First-principles data

compound  theory  activation barrier from reactants adsorbed at infinite separation [eV]
N(CH$_3$)$_2$* + HCOOH* → HN(CH$_3$)$_2$* + HCOO* on Mo(110)  RPBE//rev-vdW-DF2  0.60